{"compound": "reaction Ir(CO)3(NO)(g) → Ir(CO)2(NO)(g) + CO(g)", "method": "B2GP-PLYP-D3(BJ)//ωB97X-D3(BJ)", "remark": "not checked against measurements", "ΔE_diss(0 K) [eV]": 1.74}